{"formula": "HfAg5", "sg": "P4/mmm", "xc": "PET-OMat-S (machine-learned potential)", "lowest zone-center optical phonon frequency (negative if imaginary) [1/cm]": 51.61}
{"formula": "AlGa5In2P8", "sg": "No. 156", "xc": "MS0", "ΔHf [eV/atom]": -0.40}
{"formula": "Ga2Mg3O6", "sg": "No. 160", "case": "-2.4% biaxial strain in the (0001) plane", "xc": "DFT-PBEsol", "energy relative to the unstrained structure [meV per atom]": 12.65, "average in-plane stress (σxx + σyy)/2 (tensile > 0) [GPa]": -7.922}
{"formula": "Al2Zn2La", "sg": "No. 123", "xc": "WC", "bulk elastic modulus [GPa]": 86}
{"formula": "InLaSe2", "sg": "No. 4", "xc": "DFT-HSE06", "ΔHf [eV/atom]": -1.51}
{"formula": "Al2CuCo", "sg": "No. 67", "xc": "DFT-PBEsol", "volume [Å^3/atom]": 12.1}
{"formula": "Zn3Pt2Y", "sg": "No. 44", "case": "on the lattice of YPt2Au3", "xc": "DFT-HSE06", "DOS within ~0.2 eV of EF [states/eV per atom]": 0.311}
{"formula": "Ga2MgSr", "sg": "No. 160", "xc": "HSEsol", "computed band gap [eV]": 0.00}
{"formula": "Mo2Ge3", "sg": "No. 139", "xc": "DFT-PBEsol", "ρλ perpendicular to the c-axis [10⁻¹⁶ Ω m²]": 10.26, "(ρλ)_c [10⁻¹⁶ Ω m²]": 14.61, "Poisson's ratio (Voigt–Reuss–Hill average)": 0.323, "longitudinal wave velocity of the polycrystalline aggregate [km/s]": 5.583, "transverse acoustic velocity vT in polycrystalline form [km/s]": 2.853, "Debye characteristic temperature from elastic data [K]": 387.1}
{"formula": "Ga3NPSb", "sg": "No. 156", "case": "at 4 GPa", "xc": "DFT-HSE06", "DOS within ~0.2 eV of EF [states/eV per atom]": 0.078}
{"formula": "FeN2", "sg": "No. 58", "xc": "DFT (LDA)", "DOS within ~0.2 eV of EF [states/eV per atom]": 0.848, "maximum local spin moment [Bohr magnetons]": 0.000}
{"formula": "AsSCl", "sg": "No. 156", "case": "on the lattice of SbSCl", "xc": "HSE06+D3(BJ)", "remark": "without LO-TO splitting", "highest optical phonon frequency at Γ [1/cm]": 295}
{"formula": "ZrTe2", "sg": "No. 166", "case": "-1% biaxial strain in the (0001) plane", "xc": "BEEF-vdW", "remark": "without LO-TO splitting", "highest optical phonon frequency at Γ [1/cm]": 207}
{"formula": "Ga2PbTe4", "sg": "No. 66", "xc": "DFT-PBEsol", "directional harmonic mean hole mass ⟨1/mh*⟩⁻¹ [m0]": 0.405, "Voigt–Reuss–Hill shear modulus [GPa]": 16.58, "aggregate Young's modulus Y (VRH) [GPa]": 42.16, "Poisson's ratio (Voigt–Reuss–Hill average)": 0.272, "longitudinal wave velocity of the polycrystalline aggregate [km/s]": 2.833}
{"formula": "Ba2H3I", "sg": "No. 164", "xc": "mBEEF", "volume [Å^3/atom]": 24.9}
{"formula": "W3Ta2Ti", "sg": "No. 123", "xc": "EAM (force field)", "bulk elastic modulus [GPa]": 227}
{"formula": "CdS", "sg": "No. 136", "case": "-2.4% uniaxial strain along [110]", "xc": "r2SCAN+D4", "energy relative to the unstrained structure [meV per atom]": 1.850, "uniaxial normal stress (compression negative) [GPa]": -0.915}
{"formula": "Sc4Zn3Ga", "sg": "R-3m", "xc": "DFT-PBEsol", "lowest zone-center optical phonon frequency (negative if imaginary) [1/cm]": 97.62, "phonon-limited in-plane resistivity ρab at 300 K [μΩ cm]": 32.41, "phonon-limited resistivity along the c axis at 300 K [μΩ cm]": 31.99, "λ": 0.267, "electron MFP at 300 K [nm]": 4.818}
{"formula": "LaNaSe2", "sg": "No. 166", "xc": "PBE0@PBE", "computed band gap [eV]": 3.59}
{"formula": "GaAlIn4N6", "sg": "No. 6", "case": "-1% uniaxial strain along [100]", "xc": "DFT-PBEsol", "volume [Å^3/atom]": 13.8}
{"formula": "Nb2PbC", "sg": "P63/mmc", "case": "on the lattice of Nb2GaC", "xc": "DFT-PBEsol", "DOS within ~0.2 eV of EF [states/eV per atom]": 0.401}
{"formula": "CsCuO2", "sg": "Cmcm", "xc": "DFT (LDA)", "computed direct band gap [eV]": 1.152}
{"formula": "GaNi4Y", "sg": "No. 65", "xc": "DFT-PBEsol", "ΔHf [eV/atom]": -0.51}
{"formula": "ordered Sc0.5Al0.5N", "sg": "No. 26", "case": "+1.5% uniaxial strain along [010], other dimensions held", "xc": "DFT-HSE06", "computed band gap [eV]": 2.86}